First-principles data

Within LAK on r2SCAN geometries, a Ga atom (bonded to 4 O; 3.61 Å from the defect) at interstitial H (charge -1; as H on metal; nearest metals Ga at 1.5 Å, Ga at 3.6 Å, Ga at 3.6 Å and Zn at 3.9 Å) in low-density non-crystalline InGaZnO4 (mass density 4.75 g/cm³) (remark: such values missed their lab check; a learned potential made the glass; usually not the lowest form at this charge) is found to have a gallium-71 quadrupolar coupling C_Q of 9.7 MHz.